DFT results

Crystal & Space group & Method & Result \\
\hline
RhNi$_4$ & I4/mmm & r2SCAN & log moment slope with log volume 0.70; hydrostatic bulk modulus 224 GPa \\
TaFe$_2$Ge & Fm$\bar{3}$m & r2SCAN & largest spin moment within a sphere 1.60 μB \\
ZnNbTi$_2$ & P4/mmm & r2SCAN & mean interband ε2 from 800 to 2500 nm 41 \\
LaNiSb & P-6m2 & r2SCAN & volume 23.9 Å³ per atom \\